Simulation summary

With r²SCAN, we obtain for missing oxygen atom in amorphous In-Ga-Zn oxide with In, Ga and Zn in the atomic ratio 2:1:3 (mean over sites) (remark: a learned potential made the glass; probably too shallow; leaves out levels buried in the valence band, so may be too shallow; some of its traps are shallow in r2SCAN, and may ionise in a larger cell) a filled Kohn-Sham defect level relative to the conduction band minimum (charge 0) of -0.49 eV.

With HSE06, we obtain for a-InGaZnO4 containing one V_O (cooling rate = 270 K/ps) (mean over 5 sites with 1 In + 1 Ga + 2 Zn around the O site) (remark: a learned potential made the glass; probably too shallow; leaves out levels buried in the valence band; some of its traps are shallow in r2SCAN, and may ionise in a larger cell) a filled Kohn-Sham defect level relative to the conduction band minimum (charge 0) of -1.26 eV.

Calculations on a single H trapped at an O vacancy in amorphous In–Zn–O with an In:Zn cation ratio of 1:2 (mean over sites) with HISS (remark: a learned potential made the glass; not checked against measurements; leaves out levels buried in the valence band, so may be too shallow; some of its traps are shallow in r2SCAN, and may ionise in a larger cell) yield a filled Kohn-Sham defect level relative to the conduction band minimum (charge -1) of -0.78 eV.

With DD-PBE0, we obtain for an O vacancy holding one H in amorphous In-Ga-Zn oxide (In:Ga:Zn = 1:3:2) (mean over sites) (remark: a learned potential made the glass; not checked against measurements; leaves out levels buried in the valence band, so may be too shallow; some of its traps are shallow in r2SCAN, and may ionise in a larger cell) a filled Kohn-Sham defect level relative to the conduction band minimum (charge -1) of -2.22 eV.

Calculations on missing oxygen atom in amorphous In-Ga-Zn oxide with In, Ga and Zn in the atomic ratio 1:3:6 (mean over 3 sites with 1 Ga + 2 Zn around the O site) with HSE06 (remark: a learned potential made the glass; probably too shallow; leaves out levels buried in the valence band; some of its traps are shallow in r2SCAN, and may ionise in a larger cell) yield a filled Kohn-Sham defect level relative to the conduction band minimum (charge 0) of -1.75 eV.

With HISS, we obtain for a single H trapped at an O vacancy in amorphous Ga–Zn–O with an Ga:Zn cation ratio of 1:5 (mean over sites) (remark: a learned potential made the glass; not checked against measurements; leaves out levels buried in the valence band, so may be too shallow; some of its traps are shallow in r2SCAN, and may ionise in a larger cell) a filled Kohn-Sham defect level relative to the conduction band minimum (charge -1) of -1.50 eV.

Calculations on a single H trapped at an O vacancy in amorphous In–Ga–O with an In:Ga cation ratio of 1:1 (mean over 4 sites with 3 In + 1 Ga around the site) with HSE06 (remark: a learned potential made the glass; not checked against measurements; leaves out levels buried in the valence band; some of its traps are shallow in r2SCAN, and may ionise in a larger cell) yield a filled Kohn-Sham defect level relative to the conduction band minimum (charge -1) of -0.96 eV.

Calculations on H_i in amorphous In2O3 (mean over sites) with HSE06 (relaxed in HSE06) (remark: a learned potential made the glass; not checked against measurements; leaves out levels buried in the valence band, so may be too shallow; some of its traps are shallow in r2SCAN, and may ionise in a larger cell) yield a filled Kohn-Sham defect level relative to the conduction band minimum (charge -1, as a hydroxyl beside two trapped electrons) of -0.66 eV.

Calculations on hydrogen-occupied oxygen vacancy (one H) in a-In-Ga-Zn-O, metal atomic ratio In:Ga:Zn = 3:2:1 (mean over 4 sites with 2 In + 1 Ga + 1 Zn around the site) with HSE06 (remark: a learned potential made the glass; not checked against measurements; leaves out levels buried in the valence band; some of its traps are shallow in r2SCAN, and may ionise in a larger cell) yield a filled Kohn-Sham defect level relative to the conduction band minimum (charge -1) of -0.70 eV.

With HSE06 (relaxed in HSE06), we obtain for oxygen vacancy in amorphous mixed In–Ga oxide, metal ratio In:Ga = 2:1 (mean over sites) (remark: a learned potential made the glass; probably too shallow; leaves out levels buried in the valence band, so may be too shallow; some of its traps are shallow in r2SCAN, and may ionise in a larger cell) a filled Kohn-Sham defect level relative to the conduction band minimum (charge 0) of -1.14 eV.

Calculations on interstitial H in amorphous In-Zn oxide (In:Zn = 1:5) (mean over sites) with HSE06 (remark: a learned potential made the glass; not checked against measurements; leaves out levels buried in the valence band, so may be too shallow; some of its traps are shallow in r2SCAN, and may ionise in a larger cell) yield a filled Kohn-Sham defect level relative to the conduction band minimum (charge -1, as a hydroxyl beside two trapped electrons) of -0.55 eV.

Calculations on an O vacancy holding one H in amorphous In-Ga-Zn oxide (In:Ga:Zn = 2:1:1) (mean over sites) with DD-PBE0 (remark: a learned potential made the glass; not checked against measurements; leaves out levels buried in the valence band, so may be too shallow; some of its traps are shallow in r2SCAN, and may ionise in a larger cell) yield a filled Kohn-Sham defect level relative to the conduction band minimum (charge -1) of -1.49 eV.